{"formula": "LaPt2Ni", "sg": "P4/mmm, tetragonal", "xc": "MS2", "mean density of states in a window of roughly ±0.2 eV centred on EF [states/eV per atom]": 0.760, "mean Fermi speed [10⁵ m/s]": 3.402}
{"formula": "TiRh3", "sg": "Pm-3m, cubic", "xc": "LAK", "mean density of states in a window of roughly ±0.2 eV centred on EF [states/eV per atom]": 0.881, "mean Fermi speed [10⁵ m/s]": 4.140}
{"formula": "NbRu2Al3", "sg": "P4/mmm, tetragonal", "case": "under +2.25% shear between [001] and [100]", "xc": "HSE06 hybrid DFT", "mean density of states in a window of roughly ±0.2 eV centred on EF [states/eV per atom]": 0.329}
{"formula": "Nb2CrRh", "sg": "P4/mmm, tetragonal", "xc": "r2SCAN+SOC", "mean density of states in a window of roughly ±0.2 eV centred on EF [states/eV per atom]": 0.726}
{"formula": "Pt5NiZn4", "sg": "P4/mmm", "xc": "SCAN", "mean density of states in a window of roughly ±0.2 eV centred on EF [states/eV per atom]": 0.360, "max. atomic spin moment ms [μ_B]": 1.051}
{"formula": "ZrMnCoSn", "sg": "F-43m", "xc": "DFT-LDA", "mean density of states in a window of roughly ±0.2 eV centred on EF [states/eV per atom]": 0.308, "mean Fermi speed [10⁵ m/s]": 1.581}
{"formula": "TiIr5", "sg": "F-43m, cubic", "case": "at the lattice parameters of TiCo5", "xc": "r2SCAN meta-GGA", "mean density of states in a window of roughly ±0.2 eV centred on EF [states/eV per atom]": 0.893, "Voigt–Reuss–Hill shear modulus [GPa]": 280.2, "modulus of elasticity (Hill average) [GPa]": 761.1, "c11 [GPa]": 1215, "c12 [GPa]": 734.9, "c44 [GPa]": 310.6}
{"formula": "inverse Heusler Ti2FeGa", "case": "ε = +2.4% along [111], all other strain components zero", "xc": "TM", "mean density of states in a window of roughly ±0.2 eV centred on EF [states/eV per atom]": 1.697, "mean Fermi speed [10⁵ m/s]": 1.420, "E_strained − E_unstrained [meV/atom]": 4.869, "axial stress under uniaxial loading (tensile positive) [GPa]": 4.662}
{"formula": "Zr3Ir2RhAl3", "sg": "P-62m, hexagonal", "xc": "WC", "mean density of states in a window of roughly ±0.2 eV centred on EF [states/eV per atom]": 0.545}
{"formula": "PbHgTe2", "sg": "P4/mmm, tetragonal", "xc": "vdW-DF-C09", "mean density of states in a window of roughly ±0.2 eV centred on EF [states/eV per atom]": 0.506}
{"formula": "Ti", "sg": "P6/mmm", "xc": "TPSS", "remark": "doubtful: the average over energy may be far from the value at the Fermi level itself, and can even change the other way", "mean density of states in a window of roughly ±0.2 eV centred on EF [states/eV per atom]": 0.971}
{"formula": "δ-TiH2", "sg": "Fm-3m", "xc": "DFT (PBEsol)", "mean density of states in a window of roughly ±0.2 eV centred on EF [states/eV per atom]": 0.564, "mean Fermi speed [10⁵ m/s]": 1.948}
{"formula": "NbVI6", "sg": "P-31m, trigonal", "case": "-1.5% axial strain in the [11-20] direction", "xc": "rev-vdW-DF2", "remark": "doubtful: the cell isn't fully relaxed", "mean density of states in a window of roughly ±0.2 eV centred on EF [states/eV per atom]": 0.660, "spin polarization P close to the Fermi level [%]": 71.19, "max. atomic spin moment ms [μ_B]": 2.119, "E_strained − E_unstrained [meV/atom]": -3.684, "axial stress under uniaxial loading (tensile positive) [GPa]": -0.225}
{"formula": "hcp aluminium", "sg": "P6_3/mmc, hexagonal", "case": "under +3.6% shear between [0001] and [11-20]", "xc": "LAK", "mean density of states in a window of roughly ±0.2 eV centred on EF [states/eV per atom]": 0.378, "mean Fermi speed [10⁵ m/s]": 15.02}
{"formula": "SrPd5Ga2", "sg": "Immm, orthorhombic", "case": "ε_biax = +2.4% in the (100) plane, all other strains zero", "xc": "DFT (PBEsol)", "mean density of states in a window of roughly ±0.2 eV centred on EF [states/eV per atom]": 0.313, "E_strained − E_unstrained [meV/atom]": 16.61, "average in-plane normal stress (+ tensile, − compressive) [GPa]": 5.912}
{"formula": "Pb2CaNP", "sg": "P4/mmm, tetragonal", "case": "at the lattice parameters of Pb2CaNAs", "xc": "r2SCAN meta-GGA", "mean density of states in a window of roughly ±0.2 eV centred on EF [states/eV per atom]": 0.357}
{"formula": "Sc4SnTe3", "sg": "Pm-3m, cubic", "case": "at the lattice parameters of Sc4GeTe3", "xc": "GAM", "mean density of states in a window of roughly ±0.2 eV centred on EF [states/eV per atom]": 0.512, "Voigt–Reuss–Hill shear modulus [GPa]": 26.14, "modulus of elasticity (Hill average) [GPa]": 69.14, "c11 [GPa]": 155.7, "c12 [GPa]": 19.54, "c44 [GPa]": 11.97}
{"formula": "Ni3Ag2CuSn2", "sg": "Pm, monoclinic", "xc": "OFR2", "mean density of states in a window of roughly ±0.2 eV centred on EF [states/eV per atom]": 0.529}
{"formula": "KTlInTiCl6", "sg": "R3, rhombohedral", "case": "ε_biax = +2% in the (11-20) plane, all other strains zero", "xc": "DFT (PBEsol)", "mean density of states in a window of roughly ±0.2 eV centred on EF [states/eV per atom]": 0.739, "spin polarization P close to the Fermi level [%]": 100, "max. atomic spin moment ms [μ_B]": 0.831, "E_strained − E_unstrained [meV/atom]": 2.512, "average in-plane normal stress (+ tensile, − compressive) [GPa]": 0.644}
{"formula": "La2NBr2", "sg": "P-3m1, trigonal", "xc": "SG4", "mean density of states in a window of roughly ±0.2 eV centred on EF [states/eV per atom]": 0.380}
{"formula": "Rh3Ni3Cu", "sg": "Cm", "case": "on the lattice of Co3Ni3Cu", "xc": "HSE06 hybrid DFT", "mean density of states in a window of roughly ±0.2 eV centred on EF [states/eV per atom]": 0.805}
{"formula": "Mg2Ge2Se3Te3", "sg": "Cm, monoclinic", "case": "ε_biax = +2% in the (001) plane, all other strains zero", "xc": "rev-vdW-DF2", "mean density of states in a window of roughly ±0.2 eV centred on EF [states/eV per atom]": 0.127, "E_strained − E_unstrained [meV/atom]": 5.585, "average in-plane normal stress (+ tensile, − compressive) [GPa]": 1.636}
{"formula": "BaRhCoSn2", "sg": "P4/nmm, tetragonal", "case": "at the lattice parameters of BaRhIrSn2", "xc": "r2SCAN meta-GGA", "remark": "doubtful", "mean density of states in a window of roughly ±0.2 eV centred on EF [states/eV per atom]": 0.868}
{"formula": "UOS", "sg": "P4/nmm", "xc": "DFT (PBEsol)", "remark": "doubtful", "mean density of states in a window of roughly ±0.2 eV centred on EF [states/eV per atom]": 2.165, "spin polarization P close to the Fermi level [%]": 95.02}